Calculated properties

Compound  Space group  Functional  Remark  Energy of mixing from Mg and Ca in the P63/mmc structure [meV/atom]
CaMg  Cmmm  DFT-PBEsol  doubtful: the cell and its end members may not have kept one structure  -88.80